Task: estimate the DFT-r2SCAN result for ordered GaP0.25Sb0.75 (R3m).
Answer: formation energy -0.24 eV/atom

Q: What does DFT (LDA) give for TaNi2Cu (I4/mmm)?
A: The formation energy is -0.22 eV/atom.

Q: What does DFT-HSE06 give for CaNi (P63/mmc)?
A: The formation energy is 0.01 eV/atom.

Task: estimate the PET-MAD-S 1.6 (machine-learned potential) result for Y3Cu2Ag (P4/mmm).
Answer: formation energy -0.26 eV/atom

Q: What does DFT-PBEsol give for CdPbSe2 (P4/mmm)?
A: The formation energy is -0.45 eV/atom.

Task: estimate the vdW-DF-C09 result for Na2CaGeCl6 (R3).
Answer: formation energy -2.09 eV/atom

Q: What does DFT-PBEsol give for TiNiGa (I4mm)?
A: The formation energy is -0.47 eV/atom.

Task: estimate the DFT-r2SCAN result for ordered In2P0.5As0.5Bi (P-42m).
Answer: formation energy -0.17 eV/atom

Q: What does DFT-PBEsol give for Zn4OTeS2 (P-42m)?
A: The formation energy is -0.72 eV/atom.

Task: estimate the DFT-r2SCAN result for AgGaSTe (I212121).
Answer: formation energy -0.46 eV/atom

Q: What does PET-OMAD-S (machine-learned potential) give for CGe3Si (Imm2)?
A: The formation energy is 0.40 eV/atom.

Q: What does PET-OMAD-S+D3(BJ) (machine-learned potential) give for GaBr2I (C2/m)?
A: The formation energy is -0.94 eV/atom.

Q: What does DFT-PBEsol give for Cs2CaO2 (P-3m1)?
A: The formation energy is -1.76 eV/atom.

Task: estimate the rVV10 result for MnNiPdS6 (P312) (remark: not the ground state; doubtful: it relaxed to a cell whose proportions differ from the given one's by over 8%).
Answer: formation energy -0.45 eV/atom

Task: estimate the DFT-r2SCAN result for WVSi2C4 (P3m1).
Answer: formation energy 0.03 eV/atom

Q: What does RPA@r2SCAN give for TaAu (Cmcm)?
A: The formation energy is 0.00 eV/atom.

Q: What does rSCAN give for HfTaB2 (Amm2) (remark: doubtful: it includes the strain energy of another functional's geometry)?
A: The formation energy is -0.84 eV/atom.

Task: estimate the SevenNet-l3i5 (machine-learned potential) result for BaLa2ZnO5 (I4/mcm).
Answer: formation energy -2.81 eV/atom

Q: What does DFT-HSE06 give for BaCuInSn2 (Imm2)?
A: The formation energy is -0.43 eV/atom.

Task: estimate the DFT-HSE06 result for Ca4MgTe5 (R-3m) (remark: doubtful: it includes the strain energy of another functional's geometry).
Answer: formation energy -1.66 eV/atom

Task: estimate the vdW-DF result for Mg2ScZn6 (P6/mmm).
Answer: formation energy -0.26 eV/atom

Q: What does DFT-PBEsol give for PbGe12Si3 (P3m1)?
A: The formation energy is 0.08 eV/atom.

Task: estimate the PET-MAD-S 1.6 (machine-learned potential) result for KAgZrF6 (P312).
Answer: formation energy -3.22 eV/atom

Task: estimate the DFT-PBEsol result for SrCaAuBi (F-43m).
Answer: formation energy -0.83 eV/atom

Q: What does DFT-r2SCAN give for Ta5NbC6 (P-62m)?
A: The formation energy is -0.24 eV/atom.

Q: What does BEEF-vdW give for ordered In0.5Al0.5Ge (P4/mmm)?
A: The formation energy is 0.19 eV/atom.

Q: What does DFT (LDA) give for BaMgZrSe4 (P4/nbm) (remark: doubtful: it includes the strain energy of another functional's geometry)?
A: The formation energy is -1.40 eV/atom.

Task: estimate the PET-OMat-S (machine-learned potential) result for Na3Ba3AsSb2 (P-62m).
Answer: formation energy -0.84 eV/atom

Task: estimate the DFT-HSE06 result for TiZnB (P-3m1) (remark: doubtful: it includes the strain energy of another functional's geometry).
Answer: formation energy -0.61 eV/atom

Q: What does r2SCAN+D3(BJ) give for CsTiO6I (P312)?
A: The formation energy is -1.72 eV/atom.

Q: What does DFT-PBEsol give for Zn2RhCu (P4mm)?
A: The formation energy is -0.14 eV/atom.

Q: What does r2SCAN+D3(BJ) give for K2SrTa2O7 (I4/mmm)?
A: The formation energy is -3.04 eV/atom.